Simulation summary

Within r²SCAN+rVV10, a Ga atom (bonded to 3 C, and to O of the surface) of intact adsorbed GaMe3 on clean monoclinic HfO2(001) slab (coverage 0.95 per nm²) (remark: the surface is metastable, as it has a lower form) is found to have a shortest Ga-C bond distance of 1.95 Å, a length of the longest gallium–carbon bond of 2.12 Å, an interatomic distance of the Ga-O bond (adsorbate to substrate) of 1.96 Å and a height above the topmost non-hydrogen atom of the adsorbate-free surface of 1.6 Å.
Within r²SCAN+rVV10, a Ga atom (bonded to 3 C, and to N of the surface) of intact adsorbed GaMe3 on adsorbate-free cubic-phase TaN(100) with structural distortion (coverage 0.65 per nm²) (remark: the thin slab distorts; the surface is metastable, as it has a lower form) is found to have a shortest Ga-C bond distance of 1.98 Å, a length of the longest gallium–carbon bond of 2.04 Å, an interatomic distance of the Ga-N bond (adsorbate to substrate) of 2.03 Å and a height above the topmost non-hydrogen atom of the adsorbate-free surface of 1.5 Å.
Within r²SCAN+rVV10, a Ga atom (in C4H10Ga; bonded to 2 C, and to 2 O of the surface) of the adsorbed product of the step O-H* + GaEt3 → O-GaEt2* + C2H6 on hydroxylated α-Al2O3(0001), with 15.3 bridging OH per nm² (coverage 0.73 per nm²) (remark: the product may have lower forms) is found to have a shortest Ga-C bond distance of 1.98 Å and a length of the longest gallium–carbon bond of 2.02 Å.